Computed values

At the PBEsol (partly with r2SCAN force constants) + T-matrix and Boltzmann transport level, the O(i) defect in beta-Si3N4 (uncharged defects, concentration 1×10^20 cm^-3) (remark: the same calculation in r2SCAN missed its lab check; this method makes the pure crystal's conductivity far too high) shows a mean phonon-defect scattering rate from the force-constant change alone (2 THz) of 0.18 ns⁻¹, a mean phonon-defect scattering rate from the force-constant change alone (3 THz) of 2.6 ns⁻¹, a mean phonon-defect scattering rate from the force-constant change alone (4 THz) of 2.3 ns⁻¹, a mean phonon-defect scattering rate from the force-constant change alone (6 THz) of 20 ns⁻¹, a mean phonon-defect scattering rate from the force-constant change alone (8 THz) of 54 ns⁻¹ and a mean phonon-defect scattering rate from the force-constant change alone (12 THz) of 50 ns⁻¹. According to PBE0-D3(BJ) on r2SCAN+rVV10 geometries, one H2O molecule in amorphous Si2N2O (remark: not checked against measurements; a learned potential made the glass; for the intact gas, which may also react with the glass; in some cells the gas reacts beyond the saddle) has a barrier to permeation (highest point of the easiest path through the glass, relative to the free gas, median over 5 cells) of 2.67 eV and a barrier to diffusion (highest point of the easiest path through the glass, relative to the lowest site, median over 5 cells) of 3.23 eV. At the PBEsol ΔSCF on HSE06 geometries level, an O atom (bonded to 2 Si at 1.64 Å with an angle of 130°; 3.6 Å from the defect's centre; 1.2 Å into the amorphous SiO2 from the interface) at a Si dangling bond (backed by three Si, a model of the Pb1 centre) (charge 0; spin moment 1 μB; 0.8 Å into the Si from the interface) in a stack of model structure 4 for the SiO2-on-Si(001) system (remark: atoms' shifts narrowly missed their lab check; one small model of the interface) shows an initial-state part of the O 1s shift (relative to the same atom without the defect) of -0.01 eV and a final-state (screening) part of the O 1s shift (relative to the same atom without the defect) of -0.02 eV. At the PBEsol ΔSCF on r2SCAN+rVV10 geometries level, a C atom (in C4F6; bonded to 2 F and C, and to C of the surface) of reacted hexafluorobutadiene (turned into C5H3F6 (with CH3 from the slab, on Si)) on α-cristobalite SiO2(101) with 4.9 Si-CH3 per nm² (coverage 0.61 per nm²) (remark: not checked against measurements; other products may be lower) shows a core-level C 1s binding-energy shift (relative to C bonded to 2 F and C in gaseous C4F6) of -1.32 eV. According to HSEsol, the Zn(Cu) defect in cuprite (Cu2O) (energetically preferred configuration in each charge state) (remark: not checked against measurements) has a transition level above valence band (0/-1) of 2.01 eV, a pressure coefficient of the transition level's height above the valence band (0/-1) of -1 meV/GPa and a pressure coefficient of the transition level's depth below the conduction band (0/-1) of 24 meV/GPa. According to optB88-vdW on rev-vdW-DF2 geometries, an ordered monolayer of the phosphonic acid C4H11O3P (R-PO(OH)2 → RPO3H* + ½ H2, R = butyl) on bare Co(0001) surface (3.17 molecules/nm², 1 per cell) (remark: this kind of calculation missed its lab check; such changes were mostly too negative; noisy by about 0.05 eV) has a change in work function on coating of -1.91 eV. According to transition-state theory on rev-vdW-DF2//r2SCAN+rVV10, pentanenitrile adsorbed on a-Al2O3 (7.2 OH/nm²) (1.11 nm² supercell) (remark: not checked against measurements; one patch of a glass that a learned potential made; the slab has a lower form) has a Arrhenius activation energy of molecular desorption (250 °C) of 0.96 eV, a log10 of the rate constant of molecular desorption in s⁻¹ (150 °C) of 6.2, a log10 of the rate constant of molecular desorption in s⁻¹ (250 °C) of 8.5, a log10 of the rate constant of molecular desorption in s⁻¹ (350 °C) of 9.9 and a log10 of the rate constant of molecular desorption in s⁻¹ (450 °C) of 11.0. According to r²SCAN, a freestanding NW (wire axis ∥ [100], D = 1.68 nm) of Cu [Fm-3m] (periodic cell containing 69 atoms) has a mean change in bond length on relaxing from the ideal cut of -0.6 % and a largest distance between nuclei across the wire of 15.7 Å. At the rev-vdW-DF2 level, the reaction H2O* + O* → 2 OH* on Ni/Si-terminated NiSi(010) (axes b < a < c) (remark: not checked against measurements) shows a reaction energy (each species adsorbed separately) of -0.56 eV. At the HSE06 ΔSCF on r2SCAN+rVV10 geometries level, an O atom (in MoO2; bonded to Mo, and to Ti of the surface) of the adsorbed product of the step MoO2Cl* → MoO2* + Cl* (earlier: MoO2Cl2 dissociates at its bond to Cl) on bare anatase TiO2(101) (coverage 0.86 per nm²) (remark: not checked against measurements; the product may have lower forms) shows a core-level O 1s binding-energy shift (relative to O bonded to Mo in gaseous MoO2Cl2) of -2.55 eV. According to r2SCAN ΔSCF on r2SCAN+rVV10 geometries, a surface O atom (bonded to Ga, In and Zn; 2.5 Å below the adsorbate-free surface's top heavy atom) beside reacted ZnMe2 (split into CH3Zn (on O) and CH3 (on In)) on bare non-crystalline InGaZnO4 (0.86 nm⁻² coverage) (remark: its lab check passed, but had no case like this; one small patch, and a learned potential made the glass; other products may be lower) has a core-level O 1s binding energy (from the vacuum level of the adsorbate-free surface, calibrated to one measured line) of 536.01 eV, a core-level O 1s binding-energy shift (relative to the substrate's own line) of -0.02 eV, an initial-state part of the O 1s shift (relative to the substrate's own line) of 0.15 eV and a final-state (screening) part of the O 1s shift (relative to the substrate's own line) of -0.17 eV. At the vdW-DF2 level, 1,2,4-triazole adsorbed on W(110), with half a layer of O in threefold hollows (2×1) (not dissociated, surface concentration 0.88E14 cm-2) (remark: not checked against measurements; at best metastable, as a reacted form is lower in r2SCAN+rVV10) shows an adsorption energy (negative if bound) of -0.98 eV. According to rev-vdW-DF2, the band of the Se-H stretch of SeH bonded to Si (one mode per cell) at the reacting site after the step H2Se(g) → SeH* + H* (at the two atoms of one dimer (bare Si and bare Si)) on otherwise chlorine-saturated 2×1 silicon (001) surface (cell area 2.4 nm²) (remark: the product may have lower forms) has a mean length of the stretching bonds of 1.491 Å. At the optB88-vdW//r2SCAN+rVV10 level, the reaction O-H* + HfCpCl3 → O-Hf(C5H5)Cl2* + HCl (HfCpCl3 = trichloro(cyclopentadienyl)hafnium) at a full inhibitor layer of (dimethylamino)trimethylsilane (bound by SiMe3(NMe2) + H* → SiC3H9* + C2H7N; 2.5 per nm²), less one molecule per cell, on amorphous HfO2 with 6.7 OH per nm² (1.19 nm² cell) (remark: not checked against measurements; one patch of a glass that a learned potential made) shows a transition-state energy (relative to the separated reactants) of -0.20 eV, an activation barrier (from the adsorbed state) of 1.13 eV, a shift of the transition-state energy by the inhibitor (inhibited less uninhibited surface, each at its best site) of 0.99 eV, a reaction energy (from the separated reactants to the adsorbed products) of -0.43 eV and a reaction energy (from the separated reactants to the separated products) of -0.23 eV. According to PBEsol ΔSCF on r2SCAN+rVV10 geometries, an N atom (bonded to N, and to 2 Mo of the surface) of intact adsorbed N2O on (110) surface of molybdenum with a 2×1 superstructure of oxygen in threefold hollows at half-monolayer coverage (0.89 nm⁻² coverage) (remark: not checked against measurements; at best metastable, as a reacted form is lower) has a core-level N 1s binding-energy shift (relative to N bonded to N in gaseous N2O, after adding the adsorbate-free surface's work function) of -5.83 eV. At the r2SCAN+rVV10 level, zb-ZnO:Cd with Cd on 16.7% of cation sites (fully relaxed, single Zn40Cd8O48 SQS) (remark: not checked against measurements) shows an energy relative to the wurtzite phase of 18.3 meV per formula unit. At the optB86b-vdW level, a 0°-aligned ZrSe2 bilayer with AbC-BcA stacking order (stacking written from the bottom layer up, anion sites capitalized) (remark: not checked against measurements) shows an interlayer shear mode of rigid layers of 9.2 cm-1 and an interlayer breathing mode of rigid layers of 30.8 cm-1. According to RPBE, the coincidence interface of NiAl(110) with Al-terminated α-Al2O3(0001) (matched at 8:5 surface cells, rotated by 0°, Al2O3 strained by -1.8% and -3.7%) (remark: not checked against measurements; an idealized interface; the partner is strained, as a thick film wouldn't be; a lower structure may exist; the conductor's atoms have changed the termination) has a work of cleaving inside the NiAl, leaving its interfacial layer attached of 2.77 J/m². At the LAK ΔSCF on r2SCAN geometries level, an O atom (neighbours Ga at 1.81 Å (which has 4 O), Zn at 1.91 Å (4 O), In at 2.11 Å (6 O)) in amorphous In-Ga-Zn oxide (In:Ga:Zn = 2:2:1) (defect-free, quenched sample 3) (remark: not checked against measurements; a learned potential made the glass) shows a core-level O 1s binding-energy shift (relative to its element's mean in the defect-free film) of -0.10 eV. At the r2SCAN + T-matrix and Boltzmann transport level, the Be(In) defect in InP (charge -1, defect conc. 1E20 cm-3, w/o free-carrier scattering) (remark: this method missed its lab check on dopants that give free carriers; the defect's scattering is probably a little low) shows a lattice thermal conductivity at 200 K of 41.5 W/(m K), a lattice thermal conductivity at 400 K of 23.6 W/(m K) and a lattice thermal conductivity at 600 K of 16.0 W/(m K). According to r2SCAN + T-matrix and Boltzmann transport, the Al(Si) defect in zinc-blende GeSi (ordered model, q = -1, without phonon-carrier scattering) (remark: this method missed its lab check on dopants that give free carriers; the change in the bonds probably reaches beyond the atoms calculated; the real, disordered material conducts heat much less well) has a lattice thermal conductivity at 300 K (1e17 defects/cm³) of 128 W/(m K), a lattice thermal conductivity at 300 K (1e18 defects/cm³) of 127 W/(m K), a lattice thermal conductivity at 300 K (1e19 defects/cm³) of 123 W/(m K), a lattice thermal conductivity at 300 K (1e20 defects/cm³) of 97.5 W/(m K) and a lattice thermal conductivity at 300 K (1e21 defects/cm³) of 48.7 W/(m K). According to LAK, oxygen vacancy defect in an amorphous HfO2 capacitor with top and bottom TiN(111) electrodes and 5.2 more oxygen atoms per nm² (N = 8.6×10¹³ cm⁻², a-HfO2 site coordinated to 3 Hf, 7.3 Å from the electrode's outermost plane at interface 1) (remark: one site in one model) has a number of Bader electrons that the electrode gains from the defect of -0.08. According to ωB97X-D3(BJ), gaseous Si2H5⁺ (singlet, cation of: disilanyl radical) has a Hirshfeld charge on the central Si atom of 0.67 e, a Hirshfeld charge on each lone H on the central Si of 0.01 e and a Hirshfeld charge on the silyl ligand of 0.32 e. At the r2SCAN ΔSCF on HSE06 geometries level, an O atom (bonded to 1 Si at 1.63 Å and 2 Hf at 2.08 to 2.22 Å; 4.7 Å from the defect's centre; 1.0 Å into the amorphous HfO2 from the interface) at an O vacancy (charge -2; 3.1 Å into the amorphous SiO2 from the interface) in a stack of non-crystalline HfO2 layer over a non-crystalline SiO2 underlayer (remark: atoms' shifts narrowly missed their lab check; one small model of the interface) shows a core-level O 1s binding-energy shift (relative to the mean line inside the amorphous HfO2 without the defect) of 0.27 eV.